Calculated properties

perovskite barium zirconium trisulfide in Pnma, +3% (100) biaxial strain, out-of-plane dimension fixed by DFT (PBEsol) (remark: without LO-TO splitting) -> highest zone-center phonon frequency 349 cm⁻¹
Ti$_{4}$Co$_{7}$Ge$_{6}$ in Im-3m, uniaxially strained by +2% along [111] by DFT (PBEsol) (remark: doubtful) -> density of states within about 0.4 eV of the Fermi level 0.630 states/eV per atom
fcc elemental tantalum by RPBE -> density of states within about 0.2 eV of the Fermi level 1.158 states/eV per atom, mean Fermi velocity 5.842 10⁵ m/s
Au$_{2}$Ni$_{3}$Sn$_{2}$ in C2/m, uniaxially strained by +1.5% along [001] by DFT (PBE) -> density of states within about 0.2 eV of the Fermi level 0.657 states/eV per atom, energy relative to the unstrained cell 0.806 meV/atom, uniaxial stress, positive in tension 1.023 GPa